Computed values

According to rev-vdW-DF2, the band of the Hf-Cl stretch of Cl bonded to Hf (mixed with the torsion of OH bonded to Si; one mode per cell) at the reacting site after the step O-H* + HfCl4 → O-HfCl3* + HCl on amorphous SiO2 slab bearing 4.1 OH per square nanometer of surface (A_cell = 1.5 nm²) (remark: one small patch, and a learned potential made the glass; the product may have lower forms) has a mean internuclear distance r of the bonds taking part in the stretch of 2.314 Å.
According to rev-vdW-DF2, the band of the O-H stretch of OH bonded to Si (9 modes per cell) on OH-functionalized Si(111) surface with one group bonded to each top-layer Si (A_cell = 1.2 nm²) (remark: an idealized termination) has a mean internuclear distance r of the bonds taking part in the stretch of 0.976 Å.